First-principles data

formula; system; method; remark; result
unsupported 6-cation-layer ZrO2 (-111) slab cleaved from the monoclinic P21/c phase; 2 H2O adsorbed per face, 2 Y for Zr and 1 O vacancy per 44 Å² cell, dopants in the outermost cation layer; PBEsol on r²SCAN+rVV10 geometries; "not checked against measurements; sensitive to the arrangement of H"; change on doping in the vacuum-level step (face near the dopants minus far face) -1.40 eV
Pca2_1 ZrO2 (111) slab in vacuum (6 cation layers); polar axis along c, 1×2 supercell (92 Å²) with 2 OH⁻ adsorbed on the positive surface and 2 H⁺ on the negative surface, 2 La substituting for Zr and 1 oxygen vacancy, dopants in the outermost cation layer of the positive polar surface; PBEsol on r²SCAN+rVV10 geometries; "not checked against measurements; sensitive to the arrangement of H"; change on doping in the vacuum-level step (polarization's positive face minus polarization's negative face) -0.16 eV
Pca2_1 ZrO2 (111) slab in vacuum (6 cation layers); polar axis c, with 1 × (OH⁻ added on the positive face and H⁺ added on the negative face), doped with 1 Si for Zr per 46 Å² cell, dopants in the outermost cation layer at the polarization's positive face; LDA on r²SCAN+rVV10 geometries; "not checked against measurements; sensitive to the arrangement of H"; change on doping in the vacuum-level step (polarization's positive face minus polarization's negative face) 0.30 eV
a free-standing (111) film of 6 cation layers cut from polar orthorhombic (Pca21) Hf0.5Zr0.5O2; polar axis c, Hf and Zr in alternate planes, with 1 × (OH⁻ added on the positive face and H⁺ added on the negative face), doped with 2 La for Hf and 1 O vacancy per 45 Å² cell, dopants in the outermost cation layer at the polarization's negative face; r²SCAN on r²SCAN+rVV10 geometries; "not checked against measurements; sensitive to the arrangement of H"; change on doping in the vacuum-level step (polarization's positive face minus polarization's negative face) 0.60 eV
Pca2_1 Hf0.5Zr0.5O2 (001) slab in vacuum (6 cation layers); polar along c, Hf and Zr alternating plane by plane, 1×2 supercell, 2 OH⁻ added to the positive end and 2 H⁺ added to the negative end of the polarization, 2 Nd replacing Hf and 1 missing O per 53 Å² cell, dopants placed in the outermost cation layer at the negative end; LDA on r²SCAN+rVV10 geometries; "not checked against measurements; sensitive to the arrangement of H"; change on doping in the vacuum-level step (polarization's positive face minus polarization's negative face) 0.39 eV
Pca2_1 Hf0.5Zr0.5O2 (001) slab in vacuum (6 cation layers); P ∥ c, Hf/Zr layer-ordered, 1×2 supercell, passivated by 2 OH⁻ on the +P face and 2 H⁺ on the −P face, 1 Ba_Hf + 1 V_O per 53 Å², dopants in the central layers; PBEsol on r²SCAN+rVV10 geometries; "not checked against measurements; includes a rearrangement of a face; sensitive to the arrangement of H; its sign can depend on which middle layer the dopants took"; change on doping in the vacuum-level step (polarization's positive face minus polarization's negative face) -0.40 eV
Pca2_1 HfO2 (001) slab in vacuum (6 cation layers); polar axis c, 1×2 cell, with 2 × (OH⁻ added on the positive face and H⁺ added on the negative face), doped with 2 N for O and 1 O vacancy per 52 Å² cell, dopants in the middle layers; PBEsol on r²SCAN+rVV10 geometries; "not checked against measurements; the doped film is only metastable; includes a rearrangement of a face; sensitive to the arrangement of H; its sign can depend on which middle layer the dopants took"; change on doping in the vacuum-level step (polarization's positive face minus polarization's negative face) -0.30 eV
Pca2_1 Hf0.5Zr0.5O2 (001) slab in vacuum (6 cation layers); P ∥ c, Hf/Zr layer-ordered, 1×2 supercell, passivated by 2 OH⁻ on the +P face and 2 H⁺ on the −P face, 2 Sc_Hf + 1 V_O per 53 Å², dopants in the central layers; r²SCAN on r²SCAN+rVV10 geometries; "not checked against measurements; includes a rearrangement of a face; sensitive to the arrangement of H; its sign can depend on which middle layer the dopants took"; change on doping in the vacuum-level step (polarization's positive face minus polarization's negative face) -1.26 eV
isolated slab with 6 metal-atom layers built from bulk P42/nmc Hf0.5Zr0.5O2 in the (101) orientation; indexed on a 3.6 × 3.6 × 5.2 Å cell, Hf and Zr in alternate planes, with 2 H2O taken up on each face, doped with 2 Y for Hf and 1 O vacancy per 45 Å² cell, dopants in the middle layers; LDA on r²SCAN+rVV10 geometries; "not checked against measurements; sensitive to the arrangement of H; its sign can depend on which middle layer the dopants took"; change on doping in the vacuum-level step (face with the higher vacuum level before doping minus face with the lower vacuum level before doping) 0.23 eV
isolated slab with 6 metal-atom layers built from bulk P42/nmc Hf0.5Zr0.5O2 in the (101) orientation; indexed on a 3.6 × 3.6 × 5.2 Å cell, Hf and Zr in alternate planes, with 2 H2O taken up on each face, doped with 1 Sr for Hf and 1 O vacancy per 45 Å² cell, dopants in the outermost cation layer at the face with the higher vacuum level before doping; PBEsol on r²SCAN+rVV10 geometries; "not checked against measurements; sensitive to the arrangement of H"; change on doping in the vacuum-level step (face with the higher vacuum level before doping minus face with the lower vacuum level before doping) -1.58 eV
unsupported 6-cation-layer ZrO2 (-111) slab cleaved from the monoclinic P21/c phase; 2 H2O adsorbed per face, 1 Sr for Zr and 1 O vacancy per 44 Å² cell, dopants in the outermost cation layer; r²SCAN+rVV10; "not checked against measurements; includes a lasting rearrangement of the host; sensitive to the arrangement of H"; change on doping in the vacuum-level step (face near the dopants minus far face) -0.85 eV
a free-standing (-111) film of 6 cation layers cut from monoclinic (P21/c) ZrO2; with 2 H2O taken up on each face, doped with 2 N for O and 1 O vacancy per 44 Å² cell, dopants in the second cation layer; r²SCAN+rVV10; "not checked against measurements; sensitive to the arrangement of H"; change on doping in the vacuum-level step (face near the dopants minus far face) 0.23 eV
a free-standing (001) film of 6 cation layers cut from polar orthorhombic (Pca21) ZrO2; polar axis c, 1×2 cell, with 2 × (OH⁻ added on the positive face and H⁺ added on the negative face), doped with 2 Sm for Zr and 1 O vacancy per 53 Å² cell, dopants in the outermost cation layer at the polarization's positive face; r²SCAN on r²SCAN+rVV10 geometries; "not checked against measurements; includes a lasting rearrangement of the host; sensitive to the arrangement of H"; change on doping in the vacuum-level step (polarization's positive face minus polarization's negative face) -0.21 eV